1. hexagonal K3Mo2O7Cl (P6_3/mmc, #194): PBEsol G_Hill 10.88 GPa, Hill Young's modulus EH 28.90 GPa, elastic stiffness constant C11 36.07 GPa, elastic stiffness constant C12 18.76 GPa, elastic stiffness constant C13 18.11 GPa
2. PbZnS2 (P-4m2): LDA calculated lowest direct band-gap energy E_dir 1.418 eV
3. GeZrTi2O8 (P-4m2): PBEsol cell volume per atom 10.1 A^3/atom
4. monoclinic LiMnHf2F11 (Cm, #8): r²SCAN maximum site-projected spin moment 4.640 μB
5. monoclinic TaPtSe4 (P2/m, #10): rVV10 cell volume per atom 23.5 A^3/atom
6. monoclinic Au4Ag (C2/m, #12), uniaxial strain ∥ [010]: +0.5%: PET-OMAD-S (machine-learned potential) cell volume per atom 16.9 A^3/atom
7. TiVO3 (R3c), +2% biaxial strain in the (10-10) plane: PBE magnetic moment 0.00 μ_B/atom
8. monoclinic TaIrO4 (P2_1/c, #14), under 10 GPa pressure: PBEsol (remark: doubtful: the gap is so narrow that the bands may be inverted) hole effective mass mh* harmonically averaged over directions 0.968 m0
9. SnSi4 (Cm), +2.4% biaxial strain in the (001) plane, other dimensions held: HSEsol calculated lowest direct band-gap energy E_dir 0.679 eV
10. tetragonal Cs2PbSnCl6 (P4/m, #83), uniaxial strain ∥ [110]: -3%: PBEsol cell volume per atom 33.0 A^3/atom
11. Ba2TiSnO6 (P4/mmm), -2% biaxial strain in the (110) plane: rigid-ion Morse (force field) total energy per atom referenced to zero strain 11.49 meV per atom, average in-plane normal stress (+ tensile, − compressive) -7.056 GPa
12. trigonal GeSiO4 (P-3m1, #164): HSE06 calculated band gap 5.82 eV